DFT results

crystal & system & method & remark & TS Nb···C distance (bond cleavage) [angstrom] & magnitude of the imaginary frequency at the transition state in the rigid-slab approximation [cm⁻¹] & net atomic Bader charges summed over the adsorbate in the transition state [e] & zero-point vibrational energy correction to the forward reaction barrier [eV] \\
\hline
reaction Nb(CH$_3$)$_3$Cl$_2$* → Nb(CH$_3$)$_2$Cl$_2$* + CH$_3$* on Si-terminated NbSi$_2$(10-12) precovered with 3.3 N(CH$_3$)$_2$ per nm² & slab area 1.53 × 10⁻¹⁴ cm² per cell & rev-vdW-DF2 & the layer rearranges into a higher form than its reference, and a lower one may exist; the search may have missed a lower arrangement of the layer & 3.15 & 134 & -1.39 & -0.02 \\